DFT (PBEsol) gives Ag2CdGeS4 in I-4 (+2.25% biaxial strain in the (001) plane, other dimensions held) (remark: without LO-TO splitting) a highest phonon wavenumber at q = 0 (without LO–TO splitting) of 337 1/cm.
HSE06 hybrid DFT predicts that W5Cr in P4/mmm (remark: without LO-TO splitting) has a highest phonon wavenumber at q = 0 (without LO–TO splitting) of 331 1/cm.
DFT (PBEsol) predicts that ordered Au2Te0.5Se2.5 in I4/m (remark: without LO-TO splitting) has a highest phonon wavenumber at q = 0 (without LO–TO splitting) of 168 1/cm.
GFN1-xTB (tight binding) predicts that Al5NP4 in I-4 (remark: without LO-TO splitting) has a highest phonon wavenumber at q = 0 (without LO–TO splitting) of 415 1/cm.
HSE06 hybrid DFT gives LaPtSi3 in I4mm (remark: without LO-TO splitting) a highest phonon wavenumber at q = 0 (without LO–TO splitting) of 403 1/cm.
DFT (PBEsol) gives Li2LaBiTe4 in P2/m (remark: without LO-TO splitting) a highest phonon wavenumber at q = 0 (without LO–TO splitting) of 222 1/cm.
PET-OMAD-S (machine-learned potential) predicts that ordered Ti0.5Zr0.5B2 in P6/mmm (remark: without LO-TO splitting) has a highest phonon wavenumber at q = 0 (without LO–TO splitting) of 806 1/cm.
MACE-MPA-0+D3(BJ) (machine-learned potential) gives 2-MnP4 in P-1 (-2% biaxial strain in the (010) plane) (remark: without LO-TO splitting) a highest phonon wavenumber at q = 0 (without LO–TO splitting) of 528 1/cm.
r2SCAN meta-GGA gives Cd4SbAsI2 in I-4 (remark: without LO-TO splitting) a highest phonon wavenumber at q = 0 (without LO–TO splitting) of 232 1/cm.
HSE06 hybrid DFT gives WPd2 in Immm (remark: without LO-TO splitting) a highest phonon wavenumber at q = 0 (without LO–TO splitting) of 228 1/cm.
MACE-MPA-0 (machine-learned potential) predicts that BaAl2SiSe6 in P1 ((010) in-plane biaxial strain of +2.4%) (remark: without LO-TO splitting) has a highest phonon wavenumber at q = 0 (without LO–TO splitting) of 402 1/cm.
DFT (PBEsol) gives ordered Ta0.5Nb1.5Ni in Amm2 (-2.4% biaxial strain parallel to (100), zero out-of-plane strain) (remark: without LO-TO splitting) a highest phonon wavenumber at q = 0 (without LO–TO splitting) of 279 1/cm.
SevenNet-l3i5 (machine-learned potential) predicts that BaCuTe2 in I-4m2 (remark: without LO-TO splitting) has a highest phonon wavenumber at q = 0 (without LO–TO splitting) of 154 1/cm.
r2SCAN+D3(BJ) gives TaTe2H in R3m (remark: without LO-TO splitting) a highest phonon wavenumber at q = 0 (without LO–TO splitting) of 928 1/cm.
PET-OMAD-S (machine-learned potential) predicts that ordered Cd0.5Zn0.5S0.25Te0.75 in Pmm2 (remark: without LO-TO splitting) has a highest phonon wavenumber at q = 0 (without LO–TO splitting) of 249 1/cm.
r2SCAN meta-GGA gives Rb3TlCl4 in I4/mmm ((100) in-plane biaxial strain of -1.5%) (remark: without LO-TO splitting) a highest phonon wavenumber at q = 0 (without LO–TO splitting) of 145 1/cm.